DFT results

r2SCAN gives TiV3Ru4 [Pmmm] a calculated E_gap of 0.0 eV.